Computed values

crystal, system, functional, remark, result
the aqueous equilibrium [ReO3(OH)(H2O)] + C4H6O6 ⇌ [ReO3(C4H5O6)(H2O)] + H2O, "ligand, in any protonation state: L-tartrate", ωB97M-V/SMD//B3LYP-D4 with 12 explicit outer waters, "not checked against measurements, and ωB97M-V/SMD's mean absolute error on binding constants is 2.5 log units; a species may have a lower form", logarithmic equilibrium constant log K at 25 °C 4.1; standard Gibbs free energy change for the reaction at 25 °C -23.6 kJ mol⁻¹
reaction of [Zr(OH)4(H2O)2] with C4H6O4 in water to give [Zr(C4H4O4)(OH)2(H2O)2] and 2 H2O, "ligand, in any protonation state: succinate", PBE0-D3(BJ)/SMD//B3LYP-D4 with no outer waters, "not checked against measurements, and ωB97M-V/SMD's mean absolute error on binding constants is 9.3 log units", logarithmic equilibrium constant log K at 25 °C 7.2
aqueous equilibrium [Ge(OH)5]⁻ + C7H6O3 ⇌ [Ge(C7H4O3)(OH)3]⁻ + 2 H2O, "ligand, in any protonation state: salicylate", ωB97M-V/SMD//B3LYP-D4 with 12 explicit outer waters, "not checked against measurements, and ωB97M-V/SMD's mean absolute error on binding constants is 2.5 log units", logarithmic equilibrium constant log K at 25 °C 7.6; standard Gibbs free energy change for the reaction at 25 °C -43.6 kJ mol⁻¹
aqueous equilibrium [TaO(OH)4(H2O)]⁻ + C6H6O3 ⇌ [TaO(C6H5O3)(OH)3]⁻ + 2 H2O, "ligand, in any protonation state: maltolate", DLPNO-CCSD(T)/CBS//B3LYP-D4 plus ωB97M-V/SMD solvation with no outer waters, "not checked against measurements, and ωB97M-V/SMD's mean absolute error on binding constants is 9.3 log units", logarithmic equilibrium constant log K at 25 °C 9.0
the aqueous equilibrium [WO2(C2HO4)(C2O4)(H2O)]⁻ + C2H2O4 ⇌ [WO(C2HO4)(C2O4)2(H2O)]⁻ + H2O, "ligand, in any protonation state: oxalate", ωB97M-V/SMD//B3LYP-D4 with 12 explicit outer waters, "not checked against measurements, and ωB97M-V/SMD's mean absolute error on binding constants is 2.5 log units; a species may have a lower form", logarithmic equilibrium constant log K at 25 °C -0.1; standard Gibbs free energy change for the reaction at 25 °C 0.5 kJ mol⁻¹
the aqueous equilibrium [Hf(C3H2O4)(OH)4]²⁻ + C3H4O4 ⇌ [Hf(C3H2O4)2(OH)2]²⁻ + 2 H2O, "ligand, in any protonation state: malonate", ωB97M-V/C-PCM//B3LYP-D4 with no outer waters, "not checked against measurements, and ωB97M-V/SMD's mean absolute error on binding constants is 9.3 log units", logarithmic equilibrium constant log K at 25 °C 16.1
formation of [SiO2(C9H6NO)(OH)]²⁻ from [SiO2(OH)2]²⁻ and C9H7NO in aqueous solution with release of H2O, "ligand, in any protonation state: 8-hydroxyquinolinate", ωB97M-V/SMD//B3LYP-D4 with 12 explicit outer waters plus a DLPNO-CCSD(T) correction found without them, "not checked against measurements, and ωB97M-V/SMD's mean absolute error on binding constants is 2.5 log units", logarithmic equilibrium constant log K at 25 °C 2.4
formation of [Ti(C3H2O4)2(OH)2]²⁻ from [TiO(C3H2O4)(OH)2]²⁻ and C3H4O4 in aqueous solution with release of H2O, "ligand, in any protonation state: malonate", ωB97M-V/SMD//B3LYP-D4 with 12 explicit outer waters, "not checked against measurements, and ωB97M-V/SMD's mean absolute error on binding constants is 2.5 log units", logarithmic equilibrium constant log K at 25 °C 10.6; standard Gibbs free energy change for the reaction at 25 °C -60.6 kJ mol⁻¹
the aqueous equilibrium [CrO2(OH)2] + C3H4O4 ⇌ [CrO2(C3H3O4)(OH)] + H2O, "ligand, in any protonation state: malonate", ωB97M-V/SMD//B3LYP-D4 with no outer waters, "not checked against measurements, and ωB97M-V/SMD's mean absolute error on binding constants is 9.3 log units", logarithmic equilibrium constant log K at 25 °C -4.8; standard Gibbs free energy change for the reaction at 25 °C 27.3 kJ mol⁻¹
aqueous-phase ligand exchange between [CrO2(OH)2] and C6H8O7 yielding [CrO2(C6H7O7)(OH)] + H2O, "ligand, in any protonation state: citrate", ωB97M-V/C-PCM//B3LYP-D4 with no outer waters, "not checked against measurements, and ωB97M-V/SMD's mean absolute error on binding constants is 9.3 log units", logarithmic equilibrium constant log K at 25 °C -4.1
exchange reaction H3PO4 + [Te(HPO4)(OH)5]⁻ ⇌ H2O + [TeO(H2PO4)2(OH)3]⁻ in aq. solution, "ligand, in any protonation state: phosphate", ωB97M-V/SMD//B3LYP-D4 with no outer waters, "not checked against measurements, and ωB97M-V/SMD's mean absolute error on binding constants is 9.3 log units", logarithmic equilibrium constant log K at 25 °C 1.3; standard Gibbs free energy change for the reaction at 25 °C -7.1 kJ mol⁻¹
formation of [Ti(C7H4O3)(OH)4]²⁻ from [TiO(OH)4]²⁻ and C7H6O3 in aqueous solution with release of H2O, "ligand, in any protonation state: salicylate", DLPNO-CCSD(T)/CBS//B3LYP-D4 plus ωB97M-V/SMD solvation with no outer waters, "not checked against measurements, and ωB97M-V/SMD's mean absolute error on binding constants is 9.3 log units", logarithmic equilibrium constant log K at 25 °C 10.3
exchange reaction C3H4O4 + [MoO2(C3H2O4)(OH)(H2O)]⁻ ⇌ H2O + [MoO2(C3H2O4)(C3H3O4)(H2O)]⁻ in aq. solution, "ligand, in any protonation state: malonate", r²SCAN-D4/SMD//B3LYP-D4 with 12 explicit outer waters, "not checked against measurements, and ωB97M-V/SMD's mean absolute error on binding constants is 2.5 log units", logarithmic equilibrium constant log K at 25 °C -3.6
the aqueous equilibrium [TiO(OH)4]²⁻ + C2H5NO2 ⇌ [TiO(C2H3NO2)(OH)2]²⁻ + 2 H2O, "ligand, in any protonation state: acetohydroxamate", LC-ωPBE-D3(BJ)/SMD//B3LYP-D4 with no outer waters, "not checked against measurements, and ωB97M-V/SMD's mean absolute error on binding constants is 9.3 log units", logarithmic equilibrium constant log K at 25 °C 8.5